{"compound": "ordered Sn0.25Si0.375Ge0.375", "space_group": "Pm", "method": "hybrid DFT (HSE06)", "remark": "doubtful", "theoretical band gap [eV]": 0.27}
{"compound": "YPd2Al", "space_group": "P6_3/mmc", "system": "at 9 GPa", "method": "hybrid DFT (HSE06)", "volume [Å³ per atom]": 17.5}
{"compound": "ordered FrNaTe0.75Se0.25", "space_group": "I4mm", "system": "+3% uniaxial strain along [110], other dimensions held", "method": "HISS", "remark": "without LO-TO splitting", "highest zone-center phonon frequency [cm⁻¹]": 180}
{"compound": "Ta5Ru", "space_group": "C2/m", "method": "DFT (r2SCAN)", "density [g/cm³]": 16.25, "mean distance to the nearest neighbour [Å]": 2.779, "lattice constant a [Å]": 10.31, "lattice constant b [Å]": 3.246, "lattice constant c [Å]": 6.495, "β of the conventional cell [°]": 109.0}
{"compound": "RuMoSi4C6", "space_group": "P3m1", "method": "hybrid DFT (HSE06)", "density of states within about 0.4 eV of the Fermi level [states/eV per atom]": 0.148, "shear modulus (Hill average) [GPa]": 134.4, "Young's modulus (Hill average) [GPa]": 338.2, "elastic constant C11 [GPa]": 430.7, "elastic constant C12 [GPa]": 150.1, "elastic constant C13 [GPa]": 111.3}
{"compound": "La2CuZn", "space_group": "R3m", "method": "rVV10", "density [g/cm³]": 6.342, "mean distance to the nearest neighbour [Å]": 2.848, "lattice constant a [Å]": 4.517, "lattice constant c [Å]": 18.08, "mean distance from the La site to its 6 nearest neighbours [Å]": 3.125}
{"compound": "ordered Cd0.8Mg0.2S0.8Se0.2", "space_group": "R3m", "system": "+0.8% biaxial strain in the (11-20) plane", "method": "r²SCAN+D3(BJ)", "theoretical smallest direct gap [eV]": 1.310}
{"compound": "ordered In0.75Ga0.25P0.75Sb0.25", "space_group": "R3m", "method": "PBE0", "volume [Å³ per atom]": 26.4}
{"compound": "AuSi", "space_group": "Pnma", "system": "on the lattice of AuAl", "method": "DFT (r2SCAN)", "remark": "without LO-TO splitting", "highest zone-center phonon frequency [cm⁻¹]": 301}
{"compound": "NaIrSe2", "space_group": "R-3m", "method": "PET-OMat-S+D3(BJ) (machine-learned potential)", "volume [Å³ per atom]": 19.9}
{"compound": "BaSr2Y", "space_group": "P4/mmm", "method": "MACE-MPA-0 (machine-learned potential)", "remark": "without LO-TO splitting", "highest zone-center phonon frequency [cm⁻¹]": 109}
{"compound": "PdNi5", "space_group": "P-6m2", "method": "DFT (r2SCAN)", "density of states within about 0.2 eV of the Fermi level [states/eV per atom]": 1.351, "spin polarisation near the Fermi level [%]": -76.44, "largest spin moment on one atom [μB]": 0.833}
{"compound": "BaCaAuAg", "space_group": "F-43m", "method": "DFT (PBEsol)", "lowest optical phonon at the zone centre (negative if imaginary) [cm⁻¹]": 44.19, "electron-phonon coupling constant λ": 0.550, "electrons' mean free path at 300 K [nm]": 4.807}
{"compound": "Sr2CrSbO6", "space_group": "C2/m", "method": "DFT (r2SCAN)", "formation energy [eV per atom]": -2.57}
{"compound": "AuInTe2", "space_group": "P1", "method": "DFT (PBEsol)", "formation energy [eV per atom]": -0.13}
{"compound": "NbFe4", "space_group": "I4/mmm", "method": "PBEsol+DMFT", "theoretical band gap [eV]": 0.00}
{"compound": "ordered Sn0.5Ge0.5S2", "space_group": "Pc", "method": "PBEsol+D3(BJ)", "energy of mixing from SnS2 and GeS2 in the Pna21 structure [meV/atom]": -4.645}
{"compound": "ReNCl4", "space_group": "I4", "system": "at 6 GPa", "method": "DFT (LDA)", "lowest optical phonon at the zone centre (negative if imaginary) [cm⁻¹]": 151.7}
{"compound": "Mg2NF", "space_group": "I41/amd", "system": "-2% biaxial strain in the (110) plane", "method": "DFT (PBEsol)", "strain normal to the (110) plane [%]": 0.811}
{"compound": "Ti2HgI2Br2", "space_group": "C2/m", "method": "r²SCAN+rVV10", "theoretical smallest direct gap [eV]": 0.375}
{"compound": "KCN", "space_group": "Pmmn", "system": "+4.5% shear strain between [001] and [100]", "method": "r²SCAN+D3(BJ)", "theoretical band gap [eV]": 5.65}
{"compound": "CsN3", "space_group": "R-3m", "method": "SCAN+rVV10", "mean electron effective mass [electron masses]": 0.80}
{"compound": "MgY2Ni", "space_group": "Cmmm", "method": "DFT (r2SCAN)", "density of states within about 0.4 eV of the Fermi level [states/eV per atom]": 0.710, "highest zone-centre vibration of the computed cell [cm⁻¹]": 220.0}
{"compound": "Rb2CrBr4", "space_group": "I4/mmm", "method": "HISS", "lowest optical phonon at the zone centre (negative if imaginary) [cm⁻¹]": 33.58}